Computed values

With r²SCAN, we obtain for tetragonal URu2Rh (P4/mmm) a 4d-projected electron count per Rh site in the occupied bands of 8.0 and an occupied Rh 4d band centre relative to EF of -3.06 eV.
With r²SCAN+rVV10, we obtain for Sr3PbTe4 (P4/mmm) an electron DOS effective mass of 0.58 m_0, an effective density of states for electrons at T = 300 K of 1.1e+19 per cm³, an energy offset of the second conduction band from the first of 0.30 eV, a hole effective mass of 0.27 m_0, a hole density-of-states effective mass of 1.1 m_0 and a Nv at 300 K of 2.9e+19 per cm³.
Calculations on tetragonal BaAuTe2 (I-42d) with r²SCAN+rVV10 yield a ρλ along the worst axis of 403 ×10⁻¹⁶ Ω m².
Calculations on rhombohedral Y8C3OS3 (R-3m) with r²SCAN yield a CIELAB lightness L* of 62, an a* coordinate in CIELAB color space of -2, a CIELAB b* of 1 and a C* value in CIELAB color space of 2.
Calculations on rhombohedral Cd2MnPuO6 (R-3) with r²SCAN+U yield a 4d-projected electron count per Cd site in the occupied bands of 9.9, a centre of gravity of the occupied Cd 4d states with respect to the top of the valence band of -7.52 eV, a 3d-projected electron count per Mn site in the occupied bands of 4.7, a centre of gravity of the occupied Mn 3d states with respect to the top of the valence band of -4.48 eV, a 6d-projected electron count per Pu site in the occupied bands of 1.6 and a centre of gravity of the occupied Pu 6d states with respect to the top of the valence band of -4.00 eV.
With r²SCAN, we obtain for rhombohedral Ca3Ni6PdB2 (R-3m) a hyperbolic spectral bandwidth Δ(ħω) of 0.00 eV and a ⟨ε2^inter⟩ (800–2500 nm) of 45.
Calculations on tetragonal Ca2LaAu3 (P4/mmm) with r²SCAN yield a D(EF) of 0.64 per eV per atom.
Calculations on BaCu2Si2 (I4/mmm) with r²SCAN yield a mean Ba Bader volume of 23.2 Å^3, a mean Cu Bader volume of 15.4 Å^3 and a mean Si Bader volume of 20.1 Å^3.
With r²SCAN+U, we obtain for rhombohedral Zn2FeSbO6 (R3) a largest sphere-integrated spin magnetic moment of 4.00 μ_B.
With r²SCAN, we obtain for LiBaScF6 (P-31c) an absolute value of the nuclear quadrupole coupling constant of barium of 39.0 MHz, a highest Ba NQR frequency of 19.5 MHz, an electric field gradient Vzz at Sc of 0.23 ×10²¹ V/m², a quadrupole asymmetry parameter for scandium of 0.00, an absolute value of the nuclear quadrupole coupling constant of scandium of 1.24 MHz and a highest Sc NQR frequency of 0.266 MHz.
With r²SCAN+U, we obtain for BaEr2NiO5 (Immm) a shear modulus of 80.8 GPa, a modulus of elasticity of 206 GPa, a Poisson ratio of 0.27, a theoretical density of 8.43 g cm⁻³, an inverse volume compressibility of 151 GPa and a universal anisotropy index (5G_V/GR + KV/KR − 6) of 0.62.
With r²SCAN+rVV10, we obtain for monoclinic Pb3Sn4S8 (C2/m) an average net Bader charge per Pb atom of 1.06 e, an average net Bader charge per Sn atom of 1.22 e and an average net Bader charge per S atom of -1.01 e.
With r²SCAN, we obtain for tetragonal ScIn2Sn (P4/mmm) a 5s-projected electron count per Sn site in the occupied bands of 1.5, an occupied Sn 5s band centre relative to EF of -7.18 eV, a 5p-projected electron count per Sn site in the occupied bands of 2.6 and an occupied Sn 5p band centre relative to EF of -3.34 eV.
Calculations on orthorhombic Fe6NiRh (Cmmm) with r²SCAN yield a hyperbolic spectral bandwidth Δ(ħω) of 0.00 eV and a ⟨ε2^inter⟩ (800–2500 nm) of 36.
Calculations on KBiSn2F8 (P2/m) with r²SCAN+rVV10 yield an effective electron mass in the a direction of 0.75 m_0, an electron effective mass along b of 0.82 m_0 and an electron effective mass along c of 22 m_0.
Calculations on triclinic Ba2Ti11O24 (P1) with r²SCAN+SOC yield a VB spin splitting of 1 meV and an energy separation of the spin-split conduction bands of 0.00 meV.
With r²SCAN, we obtain for AmIrH6 (R-3m) a calculated E_CBM − E_VBM in the gapped spin channel of 3.24 eV.
With r²SCAN+U, we obtain for cubic Cu3Ir4O12 (Im-3) a real part of the dielectric constant at a wavelength of 633 nm of 4.3 and an ε″(633 nm) of 2.5.
With r²SCAN+rVV10, we obtain for rhombohedral Rb4NaTl3Br8 (R-3m) an electron eff. mass (ab plane) of 0.44 m_0 and an electron effective mass along c of 0.98 m_0.
Calculations on monoclinic TiTa2W2Mo4 (C2/m) with r²SCAN yield a volume of 16.2 Å³/atom.
Calculations on trigonal SrEuCd2Sn2 (P3m1) with r²SCAN yield a minimum Cd–Sn interatomic distance of 2.94 Å, a minimum Eu–Cd interatomic distance of 3.27 Å and a minimum Sr–Cd interatomic distance of 3.33 Å.
With r²SCAN, we obtain for monoclinic Li3Mg2US6 (C2/m) a magnitude of the spin contribution to the uranium magnetic moment in the presence of SOC of 1.09 μ_B.
Calculations on ZrNbSe4 (C2/m) with r²SCAN+rVV10 yield a 4d-projected electron count per Zr site in the occupied bands of 2.8, a 4d-projected electron count per Nb site in the occupied bands of 4.0, a 4p-projected electron count per Se site in the occupied bands of 4.4 and an occupied Se 4p band centre relative to EF of -3.28 eV.
With r²SCAN, we obtain for SrSnSi3O9 (P-6c2) an elastic stiffness constant C11 of 184 GPa, an elastic stiffness constant C12 of 72.2 GPa, an elastic stiffness constant C13 of 87.8 GPa, an elastic stiffness constant C33 of 219 GPa and an elastic stiffness constant C44 of 53.8 GPa.